First-principles data

crystal	space group	case	method	result	measured
Ni2Pd7Te	C2/m, monoclinic	-	r²SCAN	calculated density 10.99 g/cm³; E_compound − E_competing phases 79 meV per atom; energy of cohesion 4.08 eV atom⁻¹; electronic density of states at the Fermi level N(E_F) 0.64 per eV per atom	-
SnGe7P16	Pm	(100) surface	r²SCAN	specific surface energy 0.04 J/m2	-
GaTi2SbO8	P2/c, monoclinic	-	r2SCANh	calculated E_g (direct) 4.32 eV; calculated band-gap energy (incl. SOC) 4.15 eV; calculated density 5.55 g/cm³; E_compound − E_competing phases 27 meV per atom	-
hafnium nitride (HfN)	P6_3/mmc, hexagonal	(20-21)-oriented surface	r²SCAN	WF 3.97 eV	HfN (Fm-3m): work function 3.7 eV